Relaxed structures from a DFT study of Mn on Zr's site at the prismatic ⟨a⟩ edge dislocation in Zr (P63/mmc)

They can include metastable forms and reference structures, such as a clean host or a free molecule. Learned potentials proposed many of the starting structures, and made any amorphous part.

The defect in the dipole's cell (MnZr647), relaxed in PBEsol with the first 414 atoms held:
648
Lattice="42.8226 0 0 1.4974 33.2304 0 0 0 10.2462" pbc="T T T"
Zr 35.514 1.585 0.002
Zr 22.397 1.718 0.001
Zr 38.797 1.658 0.001
Zr 19.105 1.843 0.001
Zr 42.098 1.768 0.001
Zr 2.595 1.905 0.001
Zr 5.899 1.98 0.001
Zr 9.207 1.999 0
Zr 12.515 1.992 0
Zr 15.815 1.95 0.001
Zr 27.325 4.314 0.002
Zr 30.59 4.271 0.002
Zr 33.858 4.281 0.002
Zr 37.131 4.336 0.002
Zr 24.057 4.397 0.002
Zr 40.414 4.427 0.001
Zr 20.778 4.509 0.001
Zr 0.894 4.551 0.001
Zr 17.471 4.646 0.001
Zr 4.231 4.682 0.001
Zr 7.544 4.727 0
Zr 10.853 4.735 0
Zr 14.162 4.714 0.001
Zr 28.981 7.032 0.002
Zr 32.212 7.011 0.002
Zr 35.45 7.041 0.002
Zr 25.745 7.098 0.002
Zr 38.702 7.116 0.001
Zr 22.488 7.199 0.002
Zr 41.988 7.227 0.001
Zr 19.185 7.325 0.002
Zr 2.51 7.369 0
Zr 5.886 7.537 -0.001
Zr 15.815 7.493 0.002
Zr 9.193 7.571 0
Zr 12.492 7.559 0
Zr 27.467 9.833 0.002
Zr 30.615 9.784 0.002
Zr 33.768 9.786 0.002
Zr 36.917 9.84 0.002
Zr 24.33 9.92 0.002
Zr 40.05 9.937 0.001
Zr 21.213 10.041 0.002
Zr 43.151 10.082 0
Zr 18.153 10.219 0.001
Zr 3.355 10.304 0
Zr 6.324 10.525 0
Zr 15.158 10.459 0
Zr 9.267 10.57 -0.001
Zr 12.204 10.558 0.001
Zr 22.896 12.801 0.002
Zr 41.447 12.831 0.001
Zr 1.659 13.036 0
Zr 19.847 12.976 0.001
Zr 4.687 13.236 0
Zr 16.818 13.181 0.001
Zr 7.727 13.33 0
Zr 10.751 13.344 0
Zr 13.777 13.309 0.001
Zr 42.86 15.772 0.001
Zr 18.414 15.911 0.001
Zr 3.085 15.954 0
Zr 15.351 16.044 0
Zr 6.154 16.076 0
Zr 9.221 16.135 0
Zr 12.281 16.124 0
Zr 1.485 18.677 0.001
Zr 4.565 18.797 0
Zr 16.923 18.771 0
Zr 7.654 18.88 0
Zr 10.747 18.906 0
Zr 13.839 18.861 0
Zr 2.952 21.513 0.001
Zr 6.061 21.604 0
Zr 12.302 21.647 0
Zr 15.416 21.59 0
Zr 9.18 21.653 0
Zr 1.312 24.213 0.001
Zr 4.434 24.31 0.001
Zr 17.028 24.303 0
Zr 7.579 24.374 0
Zr 10.735 24.395 0
Zr 13.888 24.37 0
Zr 2.624 26.989 0.001
Zr 18.805 26.991 0
Zr 5.873 27.066 0.001
Zr 9.109 27.109 0
Zr 12.341 27.111 0
Zr 15.57 27.069 0
Zr 43.692 29.613 0.001
Zr 4.163 29.723 0.001
Zr 17.263 29.738 0
Zr 7.441 29.791 0
Zr 10.717 29.817 0
Zr 13.992 29.8 0
Zr 41.984 32.232 0.001
Zr 22.217 32.285 0.001
Zr 2.478 32.367 0.001
Zr 18.929 32.405 0.001
Zr 5.774 32.464 0.001
Zr 9.064 32.509 0
Zr 12.359 32.514 0
Zr 15.648 32.483 0.001
Zr 37.167 0.782 2.563
Zr 20.722 0.927 2.562
Zr 40.465 0.885 2.563
Zr 0.959 1.019 2.562
Zr 17.437 1.04 2.562
Zr 4.252 1.104 2.562
Zr 7.548 1.144 2.562
Zr 10.858 1.146 2.562
Zr 14.158 1.115 2.562
Zr 28.945 3.427 2.563
Zr 32.221 3.416 2.563
Zr 35.497 3.45 2.563
Zr 25.674 3.481 2.563
Zr 38.778 3.525 2.563
Zr 22.4 3.577 2.563
Zr 42.074 3.641 2.563
Zr 19.111 3.702 2.562
Zr 2.565 3.772 2.562
Zr 5.868 3.815 2.562
Zr 9.192 3.811 2.562
Zr 12.52 3.81 2.562
Zr 15.829 3.793 2.562
Zr 30.59 6.118 2.563
Zr 33.822 6.127 2.563
Zr 24.126 6.227 2.563
Zr 27.36 6.154 2.563
Zr 37.06 6.177 2.563
Zr 20.871 6.325 2.563
Zr 40.314 6.259 2.563
Zr 0.78 6.364 2.562
Zr 4.149 6.444 2.561
Zr 7.514 6.436 2.561
Zr 10.855 6.436 2.562
Zr 14.204 6.439 2.563
Zr 17.565 6.43 2.563
Zr 32.183 8.837 2.564
Zr 25.886 8.916 2.563
Zr 29.029 8.854 2.564
Zr 35.339 8.866 2.564
Zr 38.481 8.937 2.563
Zr 22.765 9.011 2.563
Zr 41.598 9.038 2.562
Zr 19.672 9.122 2.563
Zr 1.852 9.156 2.561
Zr 7.788 9.242 2.561
Zr 10.742 9.245 2.56
Zr 13.693 9.245 2.559
Zr 4.849 9.253 2.56
Zr 16.643 9.253 2.563
Zr 24.39 11.719 2.563
Zr 39.957 11.738 2.563
Zr 21.299 11.835 2.563
Zr 43.042 11.869 2.562
Zr 3.256 12.031 2.561
Zr 18.245 11.991 2.562
Zr 6.252 12.135 2.561
Zr 9.245 12.12 2.561
Zr 12.247 12.128 2.562
Zr 15.234 12.129 2.562
Zr 41.419 14.58 2.563
Zr 19.847 14.716 2.562
Zr 1.649 14.751 2.562
Zr 4.686 14.91 2.562
Zr 16.806 14.877 2.562
Zr 7.721 14.977 2.562
Zr 10.741 14.984 2.562
Zr 13.764 14.97 2.562
Zr 42.862 17.494 2.562
Zr 18.396 17.64 2.562
Zr 3.083 17.668 2.562
Zr 6.146 17.778 2.561
Zr 9.209 17.829 2.561
Zr 12.265 17.821 2.561
Zr 15.333 17.754 2.562
Zr 1.455 20.429 2.563
Zr 16.929 20.532 2.562
Zr 4.534 20.555 2.562
Zr 7.631 20.631 2.562
Zr 13.832 20.615 2.561
Zr 10.731 20.654 2.562
Zr 2.863 23.314 2.562
Zr 6 23.404 2.562
Zr 12.303 23.443 2.561
Zr 15.45 23.387 2.561
Zr 9.15 23.45 2.561
Zr 43.78 26.027 2.563
Zr 4.234 26.131 2.562
Zr 17.187 26.119 2.561
Zr 7.483 26.199 2.562
Zr 10.718 26.221 2.562
Zr 13.95 26.192 2.561
Zr 2.528 28.824 2.562
Zr 18.88 28.819 2.561
Zr 5.808 28.908 2.562
Zr 15.611 28.906 2.561
Zr 9.079 28.956 2.562
Zr 12.346 28.957 2.561
Zr 20.542 31.496 2.562
Zr 43.67 31.486 2.562
Zr 4.143 31.59 2.562
Zr 17.265 31.596 2.562
Zr 7.425 31.656 2.562
Zr 10.708 31.683 2.562
Zr 13.991 31.662 2.562
Zr 35.515 1.585 5.125
Zr 22.397 1.718 5.124
Zr 38.797 1.658 5.125
Zr 19.105 1.843 5.124
Zr 42.098 1.768 5.124
Zr 2.595 1.905 5.124
Zr 5.899 1.98 5.124
Zr 9.207 1.999 5.123
Zr 12.515 1.992 5.123
Zr 15.815 1.95 5.124
Zr 27.325 4.314 5.125
Zr 30.59 4.271 5.125
Zr 33.857 4.28 5.125
Zr 37.131 4.336 5.125
Zr 24.057 4.397 5.125
Zr 40.414 4.427 5.124
Zr 20.778 4.509 5.124
Zr 0.894 4.551 5.124
Zr 17.471 4.646 5.124
Zr 4.231 4.682 5.124
Zr 7.544 4.728 5.123
Zr 10.853 4.735 5.123
Zr 14.162 4.714 5.124
Zr 28.981 7.032 5.125
Zr 32.212 7.011 5.125
Zr 35.45 7.041 5.125
Zr 25.745 7.098 5.125
Zr 38.702 7.116 5.125
Zr 22.489 7.199 5.125
Zr 41.988 7.227 5.124
Zr 19.185 7.325 5.125
Zr 2.51 7.369 5.123
Zr 5.886 7.537 5.122
Zr 15.815 7.493 5.125
Zr 9.193 7.571 5.123
Zr 12.492 7.559 5.123
Zr 27.467 9.833 5.125
Zr 30.615 9.784 5.125
Zr 33.768 9.786 5.125
Zr 36.917 9.84 5.125
Zr 24.33 9.92 5.125
Zr 40.05 9.937 5.124
Zr 21.213 10.041 5.125
Zr 43.151 10.082 5.123
Zr 18.153 10.219 5.124
Zr 3.355 10.304 5.123
Zr 6.324 10.525 5.123
Zr 15.158 10.459 5.123
Zr 9.267 10.57 5.123
Zr 12.204 10.558 5.124
Zr 22.896 12.801 5.125
Zr 41.447 12.831 5.124
Zr 1.659 13.036 5.123
Zr 19.847 12.975 5.125
Zr 4.687 13.236 5.123
Zr 16.818 13.181 5.124
Zr 7.727 13.33 5.123
Zr 10.75 13.344 5.123
Zr 13.776 13.309 5.124
Zr 42.86 15.772 5.124
Zr 18.414 15.911 5.124
Zr 3.085 15.954 5.123
Zr 15.351 16.044 5.124
Zr 6.154 16.076 5.123
Zr 9.221 16.135 5.123
Zr 12.281 16.124 5.123
Zr 1.485 18.677 5.124
Zr 4.565 18.797 5.123
Zr 16.923 18.771 5.124
Zr 7.654 18.88 5.123
Zr 10.747 18.906 5.123
Zr 13.839 18.861 5.123
Zr 2.952 21.513 5.124
Zr 6.061 21.604 5.123
Zr 12.302 21.647 5.123
Zr 15.416 21.59 5.123
Zr 9.18 21.653 5.123
Zr 1.312 24.213 5.125
Zr 4.434 24.31 5.124
Zr 17.028 24.303 5.123
Zr 7.579 24.374 5.123
Zr 10.735 24.395 5.123
Zr 13.888 24.37 5.123
Zr 2.624 26.989 5.124
Zr 18.805 26.991 5.123
Zr 5.873 27.066 5.124
Zr 9.109 27.109 5.123
Zr 12.341 27.111 5.123
Zr 15.57 27.069 5.123
Zr 43.693 29.613 5.124
Zr 4.163 29.723 5.124
Zr 17.263 29.738 5.123
Zr 7.441 29.791 5.123
Zr 10.717 29.817 5.123
Zr 13.992 29.8 5.123
Zr 41.984 32.232 5.124
Zr 22.217 32.285 5.124
Zr 2.478 32.367 5.124
Zr 18.929 32.405 5.124
Zr 5.774 32.464 5.124
Zr 9.064 32.509 5.124
Zr 12.359 32.514 5.123
Zr 15.648 32.483 5.124
Zr 37.167 0.782 7.686
Zr 20.722 0.927 7.685
Zr 40.465 0.885 7.686
Zr 0.959 1.019 7.685
Zr 17.437 1.04 7.685
Zr 4.252 1.104 7.685
Zr 7.547 1.144 7.685
Zr 10.857 1.146 7.685
Zr 14.158 1.115 7.685
Zr 28.945 3.427 7.686
Zr 32.221 3.416 7.686
Zr 35.497 3.45 7.686
Zr 25.674 3.481 7.686
Zr 38.778 3.526 7.686
Zr 22.4 3.577 7.686
Zr 42.074 3.641 7.686
Zr 19.111 3.702 7.685
Zr 2.565 3.772 7.686
Zr 5.868 3.815 7.685
Zr 9.192 3.811 7.685
Zr 12.52 3.81 7.685
Zr 15.829 3.793 7.685
Zr 30.59 6.118 7.686
Zr 33.822 6.127 7.686
Zr 24.126 6.227 7.686
Zr 27.36 6.154 7.686
Zr 37.06 6.177 7.686
Zr 20.871 6.325 7.686
Zr 40.314 6.259 7.686
Zr 0.78 6.364 7.685
Zr 4.149 6.444 7.684
Zr 7.513 6.436 7.684
Zr 10.855 6.436 7.685
Zr 14.203 6.439 7.686
Zr 17.565 6.43 7.686
Zr 32.183 8.837 7.687
Zr 25.886 8.916 7.686
Zr 29.029 8.854 7.687
Zr 35.339 8.866 7.687
Zr 38.481 8.937 7.686
Zr 22.765 9.011 7.686
Zr 41.598 9.038 7.685
Zr 19.672 9.122 7.686
Zr 1.852 9.156 7.684
Zr 7.788 9.242 7.684
Zr 10.742 9.245 7.683
Zr 13.693 9.245 7.682
Zr 4.849 9.253 7.683
Zr 16.643 9.253 7.686
Zr 24.39 11.719 7.686
Zr 39.957 11.738 7.686
Zr 21.299 11.835 7.686
Zr 43.042 11.869 7.685
Zr 3.256 12.031 7.684
Zr 18.245 11.991 7.685
Zr 6.252 12.135 7.684
Zr 9.245 12.12 7.684
Zr 12.247 12.129 7.685
Zr 15.234 12.129 7.685
Zr 41.419 14.58 7.686
Zr 19.847 14.716 7.685
Zr 1.649 14.751 7.685
Zr 4.686 14.91 7.685
Zr 16.806 14.877 7.685
Zr 7.721 14.977 7.685
Zr 10.741 14.984 7.685
Zr 13.764 14.969 7.685
Zr 42.862 17.494 7.685
Zr 18.396 17.64 7.685
Zr 3.083 17.668 7.685
Zr 6.146 17.778 7.684
Zr 9.209 17.829 7.684
Zr 12.265 17.821 7.684
Zr 15.333 17.754 7.685
Zr 1.455 20.429 7.686
Zr 16.929 20.532 7.684
Zr 4.534 20.555 7.685
Zr 7.631 20.631 7.685
Zr 13.832 20.615 7.684
Zr 10.731 20.654 7.685
Zr 2.863 23.314 7.685
Zr 6 23.404 7.685
Zr 12.303 23.443 7.684
Zr 15.45 23.387 7.684
Zr 9.15 23.45 7.684
Zr 43.78 26.027 7.686
Zr 4.234 26.131 7.685
Zr 17.187 26.119 7.684
Zr 7.483 26.199 7.685
Zr 10.719 26.221 7.684
Zr 13.95 26.192 7.684
Zr 2.528 28.824 7.685
Zr 18.88 28.819 7.685
Zr 5.808 28.908 7.685
Zr 15.611 28.906 7.684
Zr 9.079 28.956 7.684
Zr 12.346 28.957 7.685
Zr 20.542 31.496 7.685
Zr 43.67 31.486 7.686
Zr 4.143 31.59 7.685
Zr 17.265 31.596 7.685
Zr 7.425 31.656 7.685
Zr 10.708 31.683 7.685
Zr 13.991 31.662 7.685
Zr 32.231 1.546 0.002
Zr 25.672 1.621 0.002
Zr 29.078 12.603 0.005
Zr 32.179 12.57 0.004
Zr 35.276 12.618 0.001
Zr 25.977 12.681 0.004
Zr 38.371 12.701 0
Zr 30.64 15.394 0.008
Zr 33.678 15.415 0.002
Zr 27.569 15.45 0.008
Zr 24.507 15.569 0.011
Zr 39.817 15.593 0.001
Zr 21.46 15.737 0.007
Zr 29.14 18.213 0.016
Zr 26.099 18.323 0.045
Zr 32.112 18.272 0.015
Zr 35.146 18.26 0
Zr 23.055 18.494 0.005
Zr 21.603 21.378 0.006
Zr 42.679 21.389 0.001
Zr 18.516 21.5 0.004
Zr 35.053 23.999 0.021
Zr 37.989 23.957 0.002
Zr 23.29 24.096 0.026
Zr 20.174 24.206 0
Zr 28.803 26.771 0.031
Zr 32.116 26.78 0.027
Zr 22.078 26.883 0.015
Zr 42.174 26.884 0.002
Zr 27.121 29.402 0.007
Zr 33.757 29.402 0.012
Zr 23.834 29.496 -0.001
Zr 20.54 29.635 0.001
Zr 28.784 32.106 0.001
Zr 35.397 32.08 0.001
Zr 38.694 32.145 0
Zr 25.509 32.164 0
Zr 27.666 21.062 0.058
Zr 26.324 23.915 0.099
Zr 30.614 21.355 0.382
Zr 33.42 22.717 2.434
Zr 35.126 19.951 2.545
Zr 30.525 25.382 2.535
Zr 27.294 0.736 2.563
Zr 30.573 0.713 2.561
Zr 33.874 0.723 2.562
Zr 24.013 0.803 2.562
Zr 27.494 11.631 2.566
Zr 30.61 11.578 2.566
Zr 33.736 11.584 2.564
Zr 36.85 11.648 2.563
Zr 32.158 14.317 2.568
Zr 25.98 14.443 2.569
Zr 29.067 14.355 2.573
Zr 35.248 14.381 2.561
Zr 38.334 14.468 2.561
Zr 22.903 14.566 2.564
Zr 30.623 17.077 2.578
Zr 33.652 17.116 2.563
Zr 27.553 17.155 2.576
Zr 36.729 17.203 2.556
Zr 24.479 17.318 2.569
Zr 39.804 17.324 2.56
Zr 21.439 17.493 2.564
Zr 29.093 19.84 2.588
Zr 32.133 19.927 2.59
Zr 26.096 20.103 2.577
Zr 38.174 20.054 2.553
Zr 41.216 20.245 2.562
Zr 23.087 20.254 2.567
Zr 20.023 20.413 2.564
Zr 28.369 22.76 2.63
Zr 36.462 22.75 2.554
Zr 24.903 22.943 2.574
Zr 39.496 22.984 2.561
Zr 21.762 23.167 2.566
Zr 42.561 23.184 2.561
Zr 18.613 23.298 2.562
Zr 33.826 25.734 2.573
Zr 37.085 25.722 2.555
Zr 27.138 25.756 2.563
Zr 23.815 25.879 2.566
Zr 40.464 25.895 2.558
Zr 20.461 26.009 2.562
Zr 28.832 28.486 2.559
Zr 32.046 28.467 2.567
Zr 35.421 28.53 2.55
Zr 25.478 28.557 2.562
Zr 38.729 28.564 2.556
Zr 22.165 28.71 2.562
Zr 42.053 28.709 2.561
Zr 30.43 31.22 2.561
Zr 33.723 31.234 2.562
Zr 27.143 31.256 2.562
Zr 37.053 31.265 2.559
Zr 40.35 31.348 2.56
Zr 23.842 31.364 2.562
Mn 30.961 22.632 2.807
Zr 32.04 23.92 4.919
Zr 30.515 21.193 5.037
Zr 26.339 23.923 5.044
Zr 32.231 1.545 5.122
Zr 25.672 1.62 5.123
Zr 28.946 1.561 5.127
Zr 29.077 12.603 5.131
Zr 32.179 12.571 5.127
Zr 35.276 12.618 5.124
Zr 25.976 12.678 5.127
Zr 38.371 12.701 5.124
Zr 27.562 15.446 5.137
Zr 30.639 15.391 5.141
Zr 33.678 15.414 5.128
Zr 36.748 15.482 5.12
Zr 24.499 15.563 5.127
Zr 39.816 15.593 5.122
Zr 21.456 15.734 5.123
Zr 29.118 18.204 5.147
Zr 26.072 18.307 5.115
Zr 32.114 18.266 5.137
Zr 35.139 18.27 5.108
Zr 38.198 18.348 5.115
Zr 23.042 18.485 5.131
Zr 41.247 18.512 5.124
Zr 19.993 18.652 5.131
Zr 27.597 21.011 5.135
Zr 36.59 21.088 5.119
Zr 33.576 21.155 5.051
Zr 39.62 21.226 5.126
Zr 21.597 21.376 5.129
Zr 42.679 21.39 5.122
Zr 18.515 21.5 5.122
Zr 35.023 24.009 5.112
Zr 37.986 23.958 5.096
Zr 23.287 24.094 5.107
Zr 41.023 24.098 5.12
Zr 20.172 24.207 5.127
Zr 28.806 26.749 5.078
Zr 25.404 26.753 5.139
Zr 32.114 26.756 5.123
Zr 35.489 26.803 5.116
Zr 38.848 26.776 5.116
Zr 22.076 26.883 5.11
Zr 42.175 26.884 5.121
Zr 27.125 29.398 5.114
Zr 30.435 29.407 5.138
Zr 33.75 29.394 5.105
Zr 37.098 29.419 5.116
Zr 23.835 29.495 5.126
Zr 40.384 29.48 5.123
Zr 20.54 29.635 5.123
Zr 28.787 32.1 5.124
Zr 32.086 32.078 5.123
Zr 35.396 32.077 5.121
Zr 38.694 32.144 5.121
Zr 25.51 32.163 5.123
Zr 24.636 21.212 5.166
Zr 29.18 23.975 5.38
Zr 33.577 22.688 7.616
Zr 27.284 0.735 7.684
Zr 30.584 0.714 7.684
Zr 33.876 0.723 7.684
Zr 24.01 0.804 7.685
Zr 27.494 11.63 7.689
Zr 30.611 11.577 7.689
Zr 33.736 11.582 7.686
Zr 36.85 11.647 7.686
Zr 32.163 14.315 7.691
Zr 25.974 14.442 7.692
Zr 29.062 14.36 7.695
Zr 35.251 14.379 7.685
Zr 38.336 14.469 7.684
Zr 22.899 14.559 7.689
Zr 30.62 17.115 7.704
Zr 33.663 17.122 7.686
Zr 27.539 17.172 7.7
Zr 36.728 17.2 7.676
Zr 24.486 17.29 7.697
Zr 39.803 17.318 7.682
Zr 21.44 17.473 7.69
Zr 29.135 19.879 7.729
Zr 32.076 19.927 7.692
Zr 35.104 19.925 7.652
Zr 26.085 19.985 7.718
Zr 38.178 20.043 7.675
Zr 23.043 20.239 7.694
Zr 41.219 20.249 7.684
Zr 20.008 20.425 7.688
Zr 27.673 22.644 7.706
Zr 36.509 22.752 7.66
Zr 39.494 22.999 7.682
Zr 24.794 23.059 7.685
Zr 21.742 23.178 7.688
Zr 42.561 23.181 7.684
Zr 18.6 23.297 7.685
Zr 27.172 25.652 7.684
Zr 30.505 25.715 7.694
Zr 33.797 25.696 7.695
Zr 37.086 25.711 7.672
Zr 23.708 25.903 7.684
Zr 40.475 25.9 7.68
Zr 20.442 26.024 7.685
Zr 28.763 28.492 7.678
Zr 32.119 28.494 7.687
Zr 35.418 28.529 7.675
Zr 25.472 28.558 7.685
Zr 38.723 28.557 7.679
Zr 22.153 28.704 7.685
Zr 42.055 28.707 7.684
Zr 30.425 31.24 7.684
Zr 33.741 31.225 7.683
Zr 27.13 31.251 7.684
Zr 37.058 31.265 7.681
Zr 40.349 31.348 7.684
Zr 23.836 31.366 7.685
Zr 30.66 22.637 7.789
Zr 29.151 24.014 10.081
Zr 28.946 1.562 10.244
Zr 36.749 15.482 10.243
Zr 38.2 18.347 10.242
Zr 41.248 18.512 10.244
Zr 19.997 18.653 10.244
Zr 33.597 21.083 10.188
Zr 36.595 21.091 10.224
Zr 24.651 21.228 10.224
Zr 39.621 21.227 10.241
Zr 32.137 24.016 10.162
Zr 41.022 24.098 10.243
Zr 25.398 26.75 10.236
Zr 35.492 26.801 10.228
Zr 38.845 26.775 10.239
Zr 30.425 29.417 10.229
Zr 37.099 29.421 10.24
Zr 40.385 29.48 10.242
Zr 32.088 32.08 10.243
